DFT results

Ca4SnPbO8 (space group P2/m, no. 10)
functional: DFT (PBE)
CBM effective mass: 0.43 mₑ